DFT results

LDA run on monoclinic zirconia (P21/c, monoclinic) (remark: doubtful: it includes the strain energy of another functional's geometry) finished: ΔE vs. fluorite phase = -37.90 meV atom⁻¹
r2SCAN run on GeSi3W2 (Cm, monoclinic), uniaxially strained by +2% along [001] finished: density of electronic states g(E) within roughly 0.2 eV on either side of the Fermi level = 0.094 states/eV per atom, energy relative to the unstrained structure = 6.331 meV atom⁻¹, applied uniaxial stress (σ > 0 for tension) = 7.279 GPa
r2SCAN run on N5Sc4Y (R-3m, rhombohedral) finished: lowest optical phonon frequency at Γ (imaginary shown as negative) = 114.1 cm⁻¹
r2SCAN run on delafossite LuAgO2 (R-3m) finished: electron effective mass m* = 0.52 m0
RPBE run on Sr2RuNbO6 (C2/m), +0.8% biaxial strain in the (001) plane finished: calculated band gap = 0.00 eV
PBE run on InGaAlN3 (P3m1) (remark: doubtful: it includes the strain energy of another functional's geometry) finished: heat of formation = -0.45 eV per atom
PBE+D3(BJ) run on Al3GaIn2Sb6 (Cm, monoclinic) finished: calculated minimum vertical band gap = 0.184 eV
PBEsol run on InLi2Tm (Fm-3m, cubic), lattice parameters set to TmAu2In values finished: density of electronic states g(E) within roughly 0.2 eV on either side of the Fermi level = 2.496 states/eV per atom, ⟨v_F⟩ = 0.914 10⁵ m/s, spin polarization near E_F = -84.68 %, polycrystalline shear modulus in the Voigt-Reuss-Hill approximation = 24.39 GPa, Young's modulus (Voigt–Reuss–Hill average) = 58.90 GPa, elastic stiffness c11 = 54.26 GPa